First-principles data

According to LDA, Ge5 Sn1 (space group Cm) (at 1.5 GPa) has a volume of 23.1 Å³ per atom. At the PBEsol+D3(BJ) level, Ag1 Ga1 Hg2 Te4 (space group I-42m) (-0.75% (001) biaxial strain) shows a volume of 31.4 Å³ per atom.